Calculated properties

Task: estimate the DFT-r2SCAN result for Cu2La2Se5 (P42/m).
Answer: mean atomic volume 25.4 A^3/atom

Q: What does PET-OMat-S (machine-learned potential) give for MnGaLi2Se4 (P2/m)?
A: The Hill-averaged shear modulus GH is 23.66 GPa, the Young's modulus (Voigt–Reuss–Hill average) is 60.01 GPa, the Poisson's ratio from the Hill-averaged bulk and shear moduli is 0.268, the polycrystalline longitudinal sound velocity is 3.914 km s⁻¹, the transverse wave speed cT in a polycrystalline solid is 2.202 km s⁻¹ and the θD from the mean sound velocity is 271.8 K.

Q: What does r²SCAN+rVV10 give for SiSe (silicon monoselenide) (Cmc21)?
A: The theoretical E_gap is 0.62 eV.

Q: What does DFT-r2SCAN give for TiTaBa2O6 (P4/mmm)?
A: The formation energy is -3.32 eV per atom.